- wurtzite BeO, vacant O site (Va_O), net spin moment: 1 μB for charge +1, 0 μB for charge 0: hybrid DFT (HSE06) (0/+1) donor level above the valence band 4.09 eV, (0/+1) donor level below the conduction band 5.47 eV
- CdI2-type HfS₂, Si-on-S substitution (Si_S): hybrid DFT (HSE06) (remark: not converged with the cell's size; a lower state may be missing) (+2/+3) triple donor level above the valence band 1.42 eV, (+2/+3) triple donor level below the conduction band 0.44 eV
- LiNbO3-type TaLiO₃, Ca-on-Ta substitution (Ca_Ta): r2SCAN with HSE06 band edges + a polaron self-interaction correction (remark: the host's gap is unsure; the carriers probably lie mostly on the host's atoms) (−2/+1) transition level above the valence band 1.41 eV, (−2/+1) transition level below the conduction band 4.03 eV, (−3/−2) triple acceptor level above the valence band 1.64 eV, (−3/−2) triple acceptor level below the conduction band 3.80 eV
- Al₃GaP₄ (No. 215), Mn-on-Al substitution (Mn_Al), ordered alloy: hybrid DFT (HSE06) (remark: less sure for a partly filled d or f shell; this method missed its lab check) (0/+1) donor level above the valence band 0.18 eV, (0/+1) donor level below the conduction band 2.13 eV, (−1/0) acceptor level above the valence band 0.52 eV, (−1/0) acceptor level below the conduction band 1.79 eV
- adjacent Nb_Mo–F_S complex in free-standing monolayer 2H-MoS₂: rev-vdW-DF2 (remark: such values missed their lab check) (−1/0) acceptor level above the valence band 1.85 eV, (−1/0) acceptor level below the conduction band -0.12 eV, ε(0/-1) − E_vac -4.31 eV
- WO3 (P21/c), Ca on W's site: r2SCAN with HSE06 band edges (remark: the host's gap is unsure; the carriers probably lie mostly on the host's atoms) (−4/−2) transition level above the valence band 1.71 eV, (−4/−2) transition level below the conduction band 1.40 eV
- 2H-AlN, vacancy-Ca pair (Va_N–Ca_Al), net spin moment: 0 μB for charge +2, 1 μB for charge +1: DD-r2SCAN (+1/+2) double donor level above the valence band 1.90 eV, (+1/+2) double donor level below the conduction band 4.75 eV
- MgO (No. 225), B-on-Mg substitution (B_Mg), net spin moment: 0 μB for charge +1, 1 μB for charge 0: HISS (remark: this method missed its lab check) (0/+1) donor level above the valence band 6.38 eV, (0/+1) donor level below the conduction band 1.43 eV
- ZnMgSe₂ (No. 115), Si-on-Zn substitution (Si_Zn), ordered alloy: DD-RSH-CAM (0/+2) transition level above the valence band 2.41 eV, (0/+2) transition level below the conduction band 1.34 eV
- beta-SiC, N interstitial (Nᵢ), net spin moment: 1 μB for charge +2, 0 μB for charge +1: HISS (remark: the spin is unsure; this method missed its lab check) (+1/+2) double donor level above the valence band 0.56 eV, (+1/+2) double donor level below the conduction band 2.19 eV
- paratellurite (TeO₂), P-on-O substitution (P_O): hybrid DFT (HSE06) (remark: an unsure finite-size correction; the host's gap may be too narrow; not checked against measurements) (+3/+5) transition level above the valence band 1.81 eV, (+3/+5) transition level below the conduction band 2.39 eV
- InAl3As4 (P-43m), interstitial Mo, an ordered alloy: DD-RSH-CAM (remark: a lower state may be missing; less sure for a partly filled d or f shell; this method missed its lab check) (+1/+2) double donor level above the valence band 0.57 eV, (+1/+2) double donor level below the conduction band 1.69 eV, (0/+1) donor level above the valence band 1.16 eV, (0/+1) donor level below the conduction band 1.09 eV
- anatase TiO₂, Zn-on-Ti substitution (Zn_Ti), net spin moment: 1 μB for charge -1, 0 μB for charge -2: DD-r2SCAN (remark: one charge is never the lowest (negative U)) (−2/−1) double acceptor level above the valence band 1.23 eV, (−2/−1) double acceptor level below the conduction band 2.74 eV
- luzonite-type AlGa₃As₄, Pb-on-Ga substitution (Pb_Ga), ordered alloy: G0W0@r2SCAN + r2SCAN relaxation energies (remark: spin-orbit coupling matters here, and is left out; not converged with the cell's size; not checked against measurements) (0/+1) donor level above the valence band 1.39 eV
- β-Si₃N₄ (No. 176), Mg-B pair (Mg_Si–B_Si), lowest-energy structure taken separately for each charge: DD-r2SCAN (remark: its two charges lie on unlike sites or axes; not checked against measurements) (−2/0) transition level above the valence band 1.50 eV, shift per unit pressure of the (0/-2) defect level measured from the valence band edge, ET − EV -5 meV/GPa, d(EC − ET)/dp, 0/-2 level 19 meV/GPa
- B-Nb₂O₅, Au interstitial (Auᵢ): hybrid DFT (HSE06) (remark: a lower state may be missing; spin-orbit coupling matters here, and is left out; less sure for a partly filled d or f shell; an unsure finite-size correction; the host's gap is unsure; this method missed its lab check) (+3/+5) transition level above the valence band 1.32 eV, (+3/+5) transition level below the conduction band 2.76 eV
- zinc blende ZnS (No. 216), Al-Al pair (Al_Zn–Al_Zn), lowest-energy structure taken separately for each charge: DD-r2SCAN (remark: the pair may not be bound; not checked against measurements) (0/+2) transition level above the valence band 3.30 eV, shift per unit pressure of the (+2/0) defect level measured from the valence band edge, ET − EV -19 meV/GPa, d(EC − ET)/dp, +2/0 level 80 meV/GPa
- CuAu-ordered GaAlAs2 (P-4m2), Br on As's site, an ordered alloy: G0W0@r2SCAN + r2SCAN relaxation energies (remark: a charge may not be stable; not converged with the cell's size; not checked against measurements) (+1/+2) double donor level above the valence band 1.52 eV, (0/+1) donor level above the valence band 1.49 eV
- zinc blende InP (No. 216), Rh-on-In substitution (Rh_In), net spin moment: 0 μB for charge +2, 1 μB for charge +1: DFT (r2SCAN) (remark: this method missed its lab check) (+1/+2) double donor level above the valence band 0.07 eV, (+1/+2) double donor level below the conduction band 0.96 eV
- rhombohedral Bi2Se3 (R-3m), Sr on Bi's site: HSE06 + a hydrogenic model with r2SCAN's band mass (remark: spin-orbit coupling matters here, and is left out; this method missed its lab check) (−1/0) acceptor level above the valence band 0.00 eV, (−1/0) acceptor level below the conduction band 0.84 eV
- Al₃InP₄ (No. 215), O-on-P substitution (O_P), ordered alloy: G0W0@r2SCAN + r2SCAN relaxation energies (remark: the host's gap may be too narrow; not converged with the cell's size; not checked against measurements) (−1/+1) transition level above the valence band 1.61 eV
- rhombohedral TiBaO₃ (No. 160), Ir-on-Ti substitution (Ir_Ti): r2SCAN with HSE06 band edges (remark: spin-orbit coupling matters here, and is left out; less sure for a partly filled d or f shell; a charge may not be stable; the host's gap is unsure) (−1/0) acceptor level above the valence band 1.94 eV, (−1/0) acceptor level below the conduction band 2.02 eV
- tetragonal SrTiO3 (I4/mcm), Re on Ti's site, net spin 2 μB at charge +1 and 3 μB at charge 0: HISS (remark: depends on the cell's size; may include a distortion of the host itself; this method missed its lab check) (0/+1) donor level above the valence band 2.84 eV, (0/+1) donor level below the conduction band 1.22 eV
- monoclinic Ga₂O₃, Au-on-Ga substitution (Au_Ga), Ga site in a shell of 6 O, mean radius 2.00 Å, charge states 0 and -1 with net moments of 0 μB and 1 μB respectively: HISS (remark: this method missed its lab check) (−1/0) acceptor level above the valence band 3.79 eV, (−1/0) acceptor level below the conduction band 1.60 eV